With HISS+SOC, we obtain for TiGeO4 (space group Pmn21) a calculated lowest direct bandgap of 4.136 eV.
Calculations on TaW2 (space group Cmmm) with DFT-r2SCAN yield an intrinsic resistivity at 300 K of 4 μΩ cm.
Calculations on Ge3C (space group R3m) ([11-20] axis strained uniaxially by -0.75%) with optB88-vdW yield a density of states within about 0.2 eV of the Fermi energy of 0.135 states/eV per atom.
Calculations on ordered Sr1.5Ca2.5RuN4 (space group P1) with AM05 (remark: doubtful: it includes the strain energy of another functional's geometry) yield a ΔEf of -0.8 eV atom⁻¹.